First-principles data

HISS gives the C_Si–F complex near the interface between SiO2 and the polar faces of 4H-SiC (5.8 Å from the SiO2/4H-SiC(0001) Si-face interface (interface 1), on the 4H-SiC side) (remark: one site in one model; includes a wider rearrangement of the stack; the same calculation in HSE06 missed its lab check) a transition level above valence band of 4H-SiC (+3/+1) of 1.20 eV.